compound & symmetry & case & functional & remark & EA [eV] \\
\hline
Cs$_{2}$AuBr$_{7}$ & I4/mmm & (100) facet, 8.0 Å slab & DFT-HSE06 & - & 4.75 \\
Pb$_{4}$SnSSe$_{4}$ & C2/m & (110) facet, 8.1 Å slab & rev-vdW-DF2 & - & 3.87 \\
Mg$_{2}$RuH$_{6}$ & Fm$\bar{3}$m & (111) facet, 11.4 Å slab & vdW-DF-C09 & - & 2.21 \\
CeTeCl & - & film with its surfaces parallel to the (001) planes, ca. 8 Å thick & DFT-HSE06 & doubtful & 4.59 \\
Ti$_{2}$N$_{2}$S & Cmc2$_{1}$ & (010) facet, 5.9 Å slab & DFT-HSE06 & - & 3.34 \\
InSbSeTe$_{2}$ & - & freestanding sheet & PBEsol+D3 & doubtful & 4.74 \\
Ga$_{2}$AlAs$_{3}$ & C2 & (100) facet, 18.0 Å slab & DFT-r2SCAN & - & 4.04 \\
CoPS & P2$_{1}$/c & (010) facet, 5.3 Å slab & DFT-r2SCAN & - & 4.82 \\
Pt$_{3}$TeSe$_{5}$ & - & freestanding sheet & r²SCAN+SOC & doubtful & 4.46 \\
BaPb$_{2}$C$_{2}$O$_{6}$F$_{2}$ & R$\bar{3}$m & freestanding sheet, N = 2 layers & DFT-PBEsol & - & 1.31 \\
In$_{3}$GaPAs$_{3}$ & Cm & (010) facet, 4.2 Å slab & DFT-r2SCAN & - & 3.49 \\
AcOH & F$\bar{4}$3m & (110) facet, 10.3 Å slab & SCAN & - & 0.67 \\